{"formula": "gaseous TeH(OMe)", "case": "name: hydrido(methoxo)tellurium", "xc": "ωB97M-V//ωB97X-D3(BJ)", "Te(5p) character of the hole left by vertical ionisation [%]": 92, "O(2p) character of the hole left by vertical ionisation [%]": 6, "root-mean-square orbital radius r_rms of the electron removed by vertical ionization [angstrom]": 1.6}